Within r2SCAN meta-GGA, F on the N site (next to 2 Nb, 1 Ti and 3 W) in W2NbTiN4 (No. 38) (on 1 of 12 sublattice sites) is found to have a substitution energy of 1.97 eV.
Fe on the Si site in Ni3Si (No. 221) (on 1 of 8 sublattice sites) was studied in r2SCAN meta-GGA, where its substitution energy equals 1.65 eV.
Ir on the Pt site in Cu2PtCo (No. 99) (on 1 of 8 sublattice sites) was studied in DFT (PBEsol), where its substitution energy equals 0.53 eV.
Pt substituting for Co (site 1 of 3) in La2Co5B4 (Fmmm) (1 in 15) was studied in r2SCAN+rVV10, where its substitution energy equals -0.90 eV.
Zn substituting for Al in Ir3RhAl4 (I4/mmm) (1 in 16) was studied in MACE-MPA-0 (machine-learned potential), where its substitution energy equals 1.18 eV.
Si on the Se site in tetradymite-type Bi2Te2Se (No. 166) (on 1 of 7 sublattice sites) was studied in HSE06+D3(BJ) (remark: doubtful: it includes the strain energy of another functional's geometry), where its substitution energy equals 3.22 eV.
Within r2SCAN+rVV10, vanadium on the Mo site in ZnMo3 (No. 223) (on 1 of 24 sublattice sites) (remark: doubtful: it includes the strain energy of another functional's geometry) is found to have a substitution energy of -0.05 eV.
Within DFT (PBEsol), Ge substituting for Al in LaAg3Al (I4mm) (1 in 5) is found to have a substitution energy of -0.40 eV.
Within DFT (PBEsol), N on the O site (3-fold site) in Mn5O8 (No. 166) (on 1 of 16 sublattice sites) is found to have a substitution energy of 3.17 eV.
Within OFR2, Ag on the Au site in InAuHf (No. 187) (on 1 of 12 sublattice sites) (remark: doubtful: it includes the strain energy of another functional's geometry) is found to have a substitution energy of 0.62 eV.
S on the O site (site 1 of 3) in monoclinic WCaSr2O6 (on 1 of 24 sublattice sites) was studied in mBEEF (remark: doubtful: it includes the strain energy of another functional's geometry), where its substitution energy equals 3.71 eV.
Ti substituting for Sc in ScAs (P63/mmc) (1 in 16) was studied in DFT (PBEsol), where its substitution energy equals 0.94 eV.
Within r2SCAN meta-GGA, Mn on the Cu site in stannite SnCdCu2S4 (No. 121) (on 1 of 8 sublattice sites) is found to have a substitution energy of -0.36 eV.
Within mBEEF, Cu substituting for Si in B20 NiSi (P213) (1 in 16) (remark: doubtful: it includes the strain energy of another functional's geometry) is found to have a substitution energy of -1.15 eV.
Within rMS-RPBEl, Pt on the Cu site (next to 4 Al, 1 Cu and 3 Ni) in Al2Cu3Ni3 (No. 160) (on 1 of 12 sublattice sites) (remark: doubtful: it includes the strain energy of another functional's geometry) is found to have a substitution energy of -0.95 eV.
Within r2SCAN meta-GGA, Ag substituting for Cu in Ti3Cu2Al (P4/mmm) (1 in 8) is found to have a substitution energy of 0.53 eV.
Au on the Ag site in ZnCuAgGeTe4 (No. 82) (on 1 of 4 sublattice sites) was studied in PET-MAD-S 1.6 (machine-learned potential), where its substitution energy equals 0.23 eV.
P on the C site (site 1 of 4) in ordered Hf2.5Zr0.5C2N (No. 156) (on 1 of 16 sublattice sites) was studied in TM (remark: doubtful: it includes the strain energy of another functional's geometry), where its substitution energy equals 1.71 eV.
Ag on the Ir site in IrCrTi2 (No. 225) (on 1 of 8 sublattice sites) was studied in DFT (PBEsol), where its substitution energy equals 2.85 eV.
Within HSE06+D3(BJ), Sb on the Bi site (site 2 of 2) in Bi2Ag2O2SSe (No. 99) (on 1 of 8 sublattice sites) is found to have a substitution energy of 0.30 eV.
Sr on the La site in Pd4LaCa3 (No. 123) (on 1 of 4 sublattice sites) was studied in HSE06 hybrid DFT, where its substitution energy equals 0.61 eV.
Within r2SCAN+D3(BJ), Sn on the Ge site in Ti5Ge3 (No. 162) (on 1 of 18 sublattice sites) (remark: doubtful: it includes the strain energy of another functional's geometry) is found to have a substitution energy of 1.26 eV.
Br on the O site (site 2 of 2) in BiLa3O6 (No. 148) (on 1 of 24 sublattice sites) was studied in BEEF-vdW (remark: doubtful: it includes the strain energy of another functional's geometry), where its substitution energy equals 2.93 eV.
K on the Ba site in SrBa3As (No. 166) (on 1 of 21 sublattice sites) was studied in DFT (PBEsol), where its substitution energy equals 0.66 eV.